Relaxed structures from a DFT study of these cases, among others:
- the reaction H(surface) + HI(g) → I(surface) + H2(g) on Si(110), with one H on each top Si atom, after replacing 0.8 H per nm² by I
- the reaction H(surface) + 1/2 I2(g) → I(surface) + 1/2 H2(g) on Si(110), with one H on each top Si atom, after replacing 0.8 H per nm² by I
- the removal of one surface atom as SiI(g) on Si(110), with one H on each top Si atom, after replacing 0.8 H per nm² by I
- the removal of one surface atom as SiH(g) on Si(110), with one H on each top Si atom
- the reaction H(surface) + HI(g) → I(surface) + H2(g) on Si(110), with one H on each top Si atom, after replacing 2.4 H per nm² by I
- the reaction H(surface) + 1/2 I2(g) → I(surface) + 1/2 H2(g) on Si(110), with one H on each top Si atom, after replacing 2.4 H per nm² by I
- the removal of one surface atom as SiI(g) on Si(110), with one H on each top Si atom, after replacing 2.4 H per nm² by I
- the removal of one surface atom as SiI2(g) on Si(110), with one H on each top Si atom, after replacing 2.4 H per nm² by I

They can include metastable forms and reference structures, such as a clean host or a free molecule. Learned potentials proposed many of the starting structures, and made any amorphous part.

The surface at one coverage (H23ISi60), relaxed in r2SCAN+rVV10 with the first 24 atoms held:
84
Lattice="11.531 0 0 0 10.8715 0 0 0 30" pbc="T T F"
H 0 0.874 2
H 3.844 0.874 2
H 7.687 0.874 2
H 1.922 3.203 2
H 5.766 3.203 2
H 9.609 3.203 2
H 0 6.309 2
H 3.844 6.309 2
H 7.687 6.309 2
H 1.922 8.639 2
H 5.766 8.639 2
H 9.609 8.639 2
Si 0 0 3.214
Si 3.844 0 3.214
Si 7.687 0 3.214
Si 1.922 4.077 3.214
Si 5.766 4.077 3.214
Si 9.609 4.077 3.214
Si 0 5.436 3.214
Si 3.844 5.436 3.214
Si 7.687 5.436 3.214
Si 1.922 9.513 3.214
Si 5.766 9.513 3.214
Si 9.609 9.513 3.214
Si 0.001 1.359 5.136
Si 3.842 1.361 5.126
Si 7.69 1.361 5.126
Si 1.921 2.718 5.13
Si 5.766 2.713 5.125
Si 9.611 2.718 5.13
Si 0.001 6.794 5.13
Si 3.844 6.796 5.127
Si 7.689 6.796 5.127
Si 1.92 8.155 5.127
Si 5.766 8.154 5.128
Si 9.612 8.155 5.128
Si 3.842 0.007 7.047
Si 7.691 0.007 7.047
Si 5.767 4.068 7.043
Si 0.001 5.43 7.046
Si 3.848 5.427 7.039
Si 7.686 5.427 7.039
Si 1.922 9.518 7.043
Si 5.767 9.527 7.038
Si 9.612 9.518 7.044
Si 0.001 0.007 7.068
Si 1.922 4.072 7.052
Si 9.611 4.072 7.052
Si 3.859 6.8 8.943
Si 7.675 6.8 8.943
Si 1.929 8.137 8.941
Si 9.606 8.137 8.941
Si 0.002 1.376 9.003
Si 3.844 1.36 8.973
Si 7.69 1.36 8.973
Si 1.93 2.729 8.988
Si 5.767 2.72 8.972
Si 9.605 2.729 8.988
Si 0.002 6.786 8.964
Si 5.767 8.171 8.951
Si 1.944 4.12 10.885
Si 5.768 4.102 10.872
Si 9.591 4.12 10.885
Si 0.002 5.435 10.89
Si 3.859 5.46 10.861
Si 7.676 5.46 10.861
Si 1.945 9.483 10.859
Si 5.768 9.521 10.875
Si 9.591 9.483 10.859
Si 0.002 10.781 10.852
Si 3.843 10.86 10.881
Si 7.693 10.86 10.881
H 3.828 0.852 12.099
H 7.707 0.853 12.099
H 5.768 3.237 12.091
H 2.001 3.268 12.106
H 9.534 3.268 12.106
H 0.002 6.325 12.09
H 3.869 6.342 12.069
H 7.666 6.342 12.069
H 1.923 8.618 12.076
H 5.768 8.638 12.081
H 9.613 8.618 12.076
I 0.002 1.032 13.073

The surface at one coverage (H21I3Si60), relaxed in r2SCAN+rVV10 with the first 24 atoms held:
84
Lattice="11.531 0 0 0 10.8715 0 0 0 30" pbc="T T F"
H 0 0.874 2
H 3.844 0.874 2
H 7.687 0.874 2
H 1.922 3.203 2
H 5.766 3.203 2
H 9.609 3.203 2
H 0 6.309 2
H 3.844 6.309 2
H 7.687 6.309 2
H 1.922 8.639 2
H 5.766 8.639 2
H 9.609 8.639 2
Si 0 0 3.214
Si 3.844 0 3.214
Si 7.687 0 3.214
Si 1.922 4.077 3.214
Si 5.766 4.077 3.214
Si 9.609 4.077 3.214
Si 0 5.436 3.214
Si 3.844 5.436 3.214
Si 7.687 5.436 3.214
Si 1.922 9.513 3.214
Si 5.766 9.513 3.214
Si 9.609 9.513 3.214
Si 3.846 1.361 5.126
Si 7.688 1.362 5.133
Si 11.53 1.361 5.126
Si 1.922 2.715 5.132
Si 5.767 2.719 5.127
Si 9.609 2.719 5.127
Si -0.001 6.795 5.124
Si 3.846 6.795 5.124
Si 7.688 6.791 5.139
Si 1.922 8.151 5.126
Si 5.768 8.155 5.127
Si 9.607 8.155 5.127
Si 0.002 0.004 7.044
Si 3.844 0.004 7.044
Si 5.766 4.07 7.049
Si 9.611 4.07 7.049
Si 0.003 5.43 7.036
Si 3.844 5.43 7.036
Si 1.923 9.523 7.033
Si 5.772 9.52 7.041
Si 9.605 9.52 7.041
Si 7.689 0.01 7.062
Si 1.923 4.074 7.056
Si 7.689 5.425 7.064
Si 0.009 6.818 8.925
Si 3.838 6.818 8.925
Si 5.771 8.142 8.94
Si 9.607 8.142 8.94
Si 0.009 1.355 8.97
Si 3.838 1.355 8.97
Si 7.689 1.363 9.005
Si 1.924 2.722 8.994
Si 5.755 2.709 8.968
Si 9.623 2.709 8.968
Si 7.689 6.784 8.995
Si 1.923 8.181 8.955
Si 3.858 5.494 10.848
Si 11.521 5.494 10.848
Si 5.722 4.081 10.87
Si 9.656 4.081 10.87
Si 1.924 4.184 10.851
Si 7.689 5.345 10.875
Si 1.924 9.53 10.883
Si 5.739 9.487 10.851
Si 9.639 9.487 10.851
Si 7.689 10.774 10.864
Si 3.855 10.859 10.873
Si 11.524 10.859 10.873
H 3.917 0.838 12.093
H 11.462 0.838 12.093
H 5.666 3.245 12.098
H 9.712 3.245 12.099
H 0.004 6.359 12.065
H 3.844 6.359 12.065
H 1.924 8.639 12.082
H 5.712 8.634 12.07
H 9.667 8.634 12.071
I 7.689 1.053 13.066
I 1.924 3.065 13.069
I 7.689 6.456 13.098

The surface at one coverage (H18I6Si60), relaxed in r2SCAN+rVV10 with the first 24 atoms held:
84
Lattice="11.531 0 0 0 10.8715 0 0 0 30" pbc="T T F"
H 0 0.874 2
H 3.844 0.874 2
H 7.687 0.874 2
H 1.922 3.203 2
H 5.766 3.203 2
H 9.609 3.203 2
H 0 6.309 2
H 3.844 6.309 2
H 7.687 6.309 2
H 1.922 8.639 2
H 5.766 8.639 2
H 9.609 8.639 2
Si 0 0 3.214
Si 3.844 0 3.214
Si 7.687 0 3.214
Si 1.922 4.077 3.214
Si 5.766 4.077 3.214
Si 9.609 4.077 3.214
Si 0 5.436 3.214
Si 3.844 5.436 3.214
Si 7.687 5.436 3.214
Si 1.922 9.513 3.214
Si 5.766 9.513 3.214
Si 9.609 9.513 3.214
Si 0 1.359 5.131
Si 3.844 1.359 5.133
Si 7.688 1.359 5.131
Si 1.922 2.717 5.125
Si 5.766 2.717 5.125
Si 9.61 2.717 5.124
Si 0 6.794 5.133
Si 3.844 6.795 5.131
Si 7.688 6.794 5.133
Si 1.922 8.152 5.124
Si 5.766 8.152 5.124
Si 9.61 8.152 5.125
Si 1.923 4.078 7.038
Si 5.766 4.078 7.038
Si 9.61 4.079 7.036
Si 1.922 9.514 7.037
Si 5.767 9.514 7.036
Si 9.61 9.514 7.039
Si 0.001 5.433 7.056
Si 3.845 5.434 7.053
Si 7.688 5.433 7.056
Si 0.001 10.869 7.052
Si 3.844 10.868 7.055
Si 7.688 10.869 7.053
Si 1.925 2.717 8.948
Si 5.764 2.717 8.948
Si 9.61 2.717 8.944
Si 1.921 8.155 8.947
Si 5.769 8.155 8.947
Si 0.001 1.375 8.967
Si 3.845 1.37 8.975
Si 7.688 1.375 8.967
Si 0.001 6.809 8.973
Si 3.845 6.815 8.965
Si 7.688 6.81 8.973
Si 9.61 8.155 8.952
Si 1.928 4.088 10.843
Si 5.761 4.088 10.843
Si 9.61 4.085 10.839
Si 0.002 5.398 10.849
Si 3.845 5.412 10.843
Si 7.687 5.398 10.849
Si 1.917 9.523 10.845
Si 5.771 9.523 10.845
Si 9.61 9.526 10.849
Si 0 10.846 10.847
Si 7.689 10.846 10.847
Si 3.845 10.831 10.854
H 1.939 3.281 12.087
H 5.751 3.282 12.087
H 9.61 3.281 12.084
H 1.907 8.714 12.087
H 5.783 8.714 12.087
H 9.611 8.715 12.09
I 0.002 1.116 13.04
I 7.689 1.116 13.041
I 3.844 6.553 13.036
I 3.848 1.052 13.072
I 0.004 6.49 13.068
I 7.691 6.49 13.067

The surface at one coverage (H15I9Si60), relaxed in r2SCAN+rVV10 with the first 24 atoms held:
84
Lattice="11.531 0 0 0 10.8715 0 0 0 30" pbc="T T F"
H 0 0.874 2
H 3.844 0.874 2
H 7.687 0.874 2
H 1.922 3.203 2
H 5.766 3.203 2
H 9.609 3.203 2
H 0 6.309 2
H 3.844 6.309 2
H 7.687 6.309 2
H 1.922 8.639 2
H 5.766 8.639 2
H 9.609 8.639 2
Si 0 0 3.214
Si 3.844 0 3.214
Si 7.687 0 3.214
Si 1.922 4.077 3.214
Si 5.766 4.077 3.214
Si 9.609 4.077 3.214
Si 0 5.436 3.214
Si 3.844 5.436 3.214
Si 7.687 5.436 3.214
Si 1.922 9.513 3.214
Si 5.766 9.513 3.214
Si 9.609 9.513 3.214
Si 0 1.366 5.131
Si 3.844 1.366 5.131
Si 7.688 1.366 5.131
Si 1.922 2.714 5.112
Si 5.766 2.714 5.112
Si 9.61 2.714 5.112
Si 1.922 8.145 5.109
Si 5.766 8.145 5.109
Si 9.61 8.145 5.109
Si 0 6.781 5.161
Si 3.844 6.781 5.161
Si 7.688 6.781 5.161
Si 1.923 4.036 7.039
Si 5.766 4.036 7.039
Si 9.61 4.036 7.039
Si 1.923 9.555 6.971
Si 5.766 9.555 6.971
Si 9.61 9.555 6.971
Si 0.001 0.03 7.071
Si 3.845 0.03 7.071
Si 7.688 0.03 7.071
Si 0.001 5.385 7.09
Si 3.845 5.385 7.09
Si 7.688 5.385 7.09
Si 1.924 8.153 8.809
Si 5.767 8.153 8.809
Si 9.611 8.153 8.809
Si 0.001 1.362 9.044
Si 3.845 1.362 9.044
Si 7.688 1.362 9.044
Si 1.923 2.701 8.963
Si 5.766 2.701 8.963
Si 9.61 2.701 8.963
Si 0.002 6.799 8.979
Si 3.845 6.799 8.979
Si 7.689 6.799 8.979
H 1.923 3.646 10.111
H 5.766 3.646 10.111
H 9.61 3.646 10.111
Si 1.922 9.419 10.767
Si 5.766 9.419 10.767
Si 9.61 9.419 10.767
Si 0.001 10.726 10.877
Si 3.844 10.726 10.877
Si 7.688 10.726 10.877
Si 3.842 6.397 11.342
Si 7.686 6.398 11.343
Si 11.53 6.397 11.343
Si 1.921 7.518 12.108
Si 5.764 7.518 12.108
Si 9.608 7.518 12.108
I 0.001 4.182 12.382
I 3.844 4.182 12.382
I 7.688 4.182 12.382
I 0.009 0.691 13.206
I 3.85 0.691 13.206
I 7.695 0.691 13.206
I 1.927 7.702 14.54
I 5.767 7.702 14.54
I 9.615 7.702 14.54

The surface at one coverage (H12I12Si60), relaxed in r2SCAN+rVV10 with the first 24 atoms held:
84
Lattice="11.531 0 0 0 10.8715 0 0 0 30" pbc="T T F"
H 0 0.874 2
H 3.844 0.874 2
H 7.687 0.874 2
H 1.922 3.203 2
H 5.766 3.203 2
H 9.609 3.203 2
H 0 6.309 2
H 3.844 6.309 2
H 7.687 6.309 2
H 1.922 8.639 2
H 5.766 8.639 2
H 9.609 8.639 2
Si 0 0 3.214
Si 3.844 0 3.214
Si 7.687 0 3.214
Si 1.922 4.077 3.214
Si 5.766 4.077 3.214
Si 9.609 4.077 3.214
Si 0 5.436 3.214
Si 3.844 5.436 3.214
Si 7.687 5.436 3.214
Si 1.922 9.513 3.214
Si 5.766 9.513 3.214
Si 9.609 9.513 3.214
Si 0.001 1.371 5.123
Si 3.844 1.372 5.123
Si 7.688 1.371 5.123
Si 1.922 2.736 5.113
Si 5.766 2.736 5.113
Si 9.61 2.736 5.113
Si 1.922 8.117 5.095
Si 5.766 8.117 5.095
Si 9.61 8.117 5.095
Si 0 6.771 5.189
Si 3.844 6.771 5.189
Si 7.688 6.771 5.189
Si 1.923 4.144 6.993
Si 5.766 4.144 6.993
Si 9.61 4.144 6.993
Si 1.923 9.471 6.978
Si 5.767 9.471 6.978
Si 9.61 9.471 6.978
Si 0.001 10.811 6.989
Si 3.845 10.811 6.989
Si 7.688 10.811 6.989
Si 0.001 5.481 7.219
Si 3.844 5.481 7.219
Si 7.688 5.481 7.219
Si 1.922 2.626 8.719
Si 5.766 2.626 8.719
Si 9.609 2.626 8.719
Si 0 1.335 8.858
Si 3.844 1.335 8.858
Si 7.688 1.335 8.858
Si 1.924 8.204 8.938
Si 5.767 8.204 8.938
Si 9.611 8.204 8.938
Si 0.002 6.857 9.238
Si 3.845 6.857 9.238
Si 7.689 6.857 9.238
Si 0.001 0.094 10.835
Si 3.844 0.094 10.835
Si 7.688 0.094 10.835
I 1.925 3.945 10.771
I 5.768 3.945 10.771
I 9.612 3.945 10.77
Si 1.922 9.677 10.757
Si 5.766 9.677 10.757
Si 9.61 9.677 10.757
Si 3.842 6.788 11.736
Si 7.686 6.788 11.736
Si 11.529 6.788 11.736
Si 1.92 7.997 12.325
Si 5.764 7.998 12.325
Si 9.607 7.997 12.325
I 0.004 1.229 13.008
I 3.847 1.229 13.009
I 7.691 1.229 13.009
I 0.003 5.123 13.603
I 3.847 5.123 13.603
I 7.69 5.123 13.603
I 1.926 8.646 14.676
I 5.769 8.646 14.676
I 9.613 8.646 14.676
